Calculated properties

| formula | space group | system | method | remark | result |
|---|---|---|---|---|---|
| alpha-Si3N4 | - | substitutional Ge on the Si site, at the 6c position, 4 × N at ⟨d⟩ = 1.74 Å | r2SCAN | this charge state isn't settled | distance from the Ge atom to its nearest neighbour, N (charge +1) 1.80 Å; displacement of the Ge atom from the lattice site (charge +1) 0.11 Å |
| ordered Sc0.125Al0.875N | Cm, No. 8 | substitutional Ge on the Al site, ordered alloy, Wyckoff position 2a, coordinated by 4 N at an average distance of 1.91 Å | DD-RSH-CAM | - | distance from the Ge atom to its nearest neighbour, N (charge +1) 1.85 Å; displacement of the Ge atom from the lattice site (charge +1) 0.00 Å; distance from the Ge atom to its nearest neighbour, N (charge -1) 1.95 Å; displacement of the Ge atom from the lattice site (charge -1) 0.24 Å; distance from the Ge atom to its nearest neighbour, N (charge -3) 2.12 Å; displacement of the Ge atom from the lattice site (charge -3) 0.47 Å |